Simulation summary

MnSb2O6Te (C2/c) by r2SCAN+U shifted to the HSE06 gap -> refractive index along the b axis at 589 nm 2.21, n at 589 nm along the indicatrix axis 37° from the crystallographic c axis 2.24, refractive index for 589 nm light polarised at an angle of 49° to the a-axis 2.31
BaMg9Zn2 (I4_1/amd) by r2SCAN -> zz component of the Ba electric-field-gradient tensor in its principal axis system -2.37 ×10²¹ V/m², Ba-site field-gradient asymmetry parameter 0.00, size of the Ba NMR quadrupolar coupling CQ 13.5 MHz, highest Ba NQR frequency 6.75 MHz, zz component of the Zn electric-field-gradient tensor in its principal axis system -2.20 ×10²¹ V/m², Zn-site field-gradient asymmetry parameter 0.89
SrLaGe2 (Pmc21) by r2SCAN (remark: metallic, and in good metals electrons carry most of the heat) -> ratio of bulk modulus to shear modulus 1.43, longitudinal elastic wave velocity (vl) 4.27 km s⁻¹, vt 2.57 km s⁻¹, average speed of sound 2.84 km s⁻¹, TD 280 K, minimum lattice thermal conductivity 0.57 W/mK
HfFeAl2 (P2_1/m) by r2SCAN -> largest on-site spin moment (sphere-integrated) 2.14 μ_B
Ba4PtSi3 (Pmm2) by r2SCAN -> DOS at the Fermi level (SOC included) 0.49 per eV per atom
LaCoIrGe2 (I-4m2) by r2SCAN -> 11 component of the elastic stiffness tensor in Voigt notation 203 GPa, 12 component of the elastic stiffness tensor in Voigt notation 65.8 GPa, 13 component of the elastic stiffness tensor in Voigt notation 87.4 GPa, 33 component of the elastic stiffness tensor in Voigt notation 165 GPa, 44 component of the elastic stiffness tensor in Voigt notation 72.9 GPa, 66 component of the elastic stiffness tensor in Voigt notation 41.1 GPa
ordered ScHf0.5Zr0.5N2 (P2/m) by r2SCAN -> zz component of the Hf electric-field-gradient tensor in its principal axis system -1.08 ×10²¹ V/m², Hf-site field-gradient asymmetry parameter 0.92, size of the Hf NMR quadrupolar coupling CQ 88.0 MHz, highest Hf NQR frequency 17.1 MHz, zz component of the Zr electric-field-gradient tensor in its principal axis system -0.45 ×10²¹ V/m², Zr-site field-gradient asymmetry parameter 0.36
MgPd2Cu (I4/mmm) by r2SCAN -> volume 14.2 Å^3/atom